Computed values

We ran PET-OMat-S (machine-learned potential) on Zr2CP in P-3m1 and found that its ΔH_f is -1.02 eV/atom.
When intermetallic RuRh in R-3m is calculated with DFT (r2SCAN), the V/N is 13.6 Å^3/atom.